{"compound": "BaNdInO4", "space_group": "P21/c", "system": "(001) surface, ending in O over In", "method": "r2SCAN", "surface energy σ [J/m2]": 1.1}
{"compound": "BaMg2Ge2", "space_group": "I4/mmm", "system": "dilute As solute", "method": "r2SCAN", "remark": "it replaces Ge", "ΔH_soln (at solute saturation) [eV]": 0.62, "relaxation volume ΔV_rel [Å³ per solute atom]": 4.6}
{"compound": "BaO4Sn3", "space_group": "P-62c, #190", "system": "(21-30) face, terminated by Sn (out of Sn2O2) over Sn and BaO, from the bulk band edges", "method": "HSE06", "electron affinity [eV]": 2.0}
{"compound": "Heusler Ru2SnTi", "space_group": "Fm-3m, #225", "system": "(111) face, terminated by Sn over Ru and, on the other side, terminated by Ru over Ti", "method": "r2SCAN", "average surface formation energy [J/m2]": 2.83, "mean tensile surface stress τ (in-plane average) [N/m]": 3.3}
{"compound": "Bi2SbTe3Y6", "space_group": "C2/m, #12", "system": "(100) face, terminated by Y2BiTe over Y2SbTe", "method": "r2SCAN+rVV10", "mean tensile surface stress (τ_11 + τ_22)/2 [N/m]": 1.5}
{"compound": "arsenopyrite iron arsenide sulfide", "system": "F substitutional on S (F_{S})", "method": "r2SCAN with HSE06 band edges", "zero-phonon transition energy for electron capture by the q = +1 defect [eV]": 0.81, "lattice reorganization energy λ (e⁻ capture, initial q = +1) [eV]": 0.19, "mean phonon energy ħω for electron capture at q = +1 [meV]": 37, "lower bound on the HR factor for electron capture at charge +1": 5.1, "classical CC-diagram barrier to nonradiative electron trapping by a defect of charge +1 [eV]": 0.51, "emission peak energy for radiative electron capture in charge state +1 [eV]": 0.62}
{"compound": "neodymium gallium oxide", "space_group": "Pnma, #62", "system": "Ga and Nd on each other's sites, charge: 0", "method": "r2SCAN", "remark": "ends as another defect, in which an exchanged atom lies far from the site that it was given", "formation energy of a close antisite pair [eV]": 4.39}
{"compound": "dialuminum triselenide", "space_group": "Cc, #9", "system": "interstitial H (H_{i}), growth conditions giving the lowest defect formation energy", "method": "r2SCAN+rVV10 with HSE06 band edges", "E_f(q = +1, E_F = E_VBM) [eV]": 0.02, "E_f(q = -1, E_F = E_VBM) [eV]": 3.03}
{"compound": "c-diindium trioxide", "system": "In vacancy defect adjacent to a Ga substitutional on In (Vac_{In}–Ga_{In})", "method": "HSE06", "remark": "Ga_In–v_In(+2) can rearrange into a lower defect; the host may rearrange around Ga_In–v_In(+2); shallow levels aren't counted", "most positive stable charge state [e]": 2}
{"compound": "CrO4Sc", "space_group": "I41/amd, #141", "system": "(110) face, terminated by 2 O over ScCr", "method": "r2SCAN", "WF [eV]": 5.5}
{"compound": "theta-aluminum(III) oxide", "system": "N substitutional on O (N_{O})", "method": "PBE0", "(3+/2+) defect level above the top of the valence band [eV]": 0.79, "(2+/1+) defect level above the top of the valence band [eV]": 0.96, "(1+/0) defect level above the top of the valence band [eV]": 1.69, "acceptor ionization energy (0/1-) [eV]": 3.05}
{"compound": "bismuth tetrathiophosphate", "space_group": "P21/c, #14", "method": "r2SCAN+rVV10", "layer height h from lowest to highest nucleus [angstrom]": 5.36, "layer-to-layer distance in the crystal [angstrom]": 7.02, "nearest atom-pair distance across the interlayer gap [angstrom]": 3.56}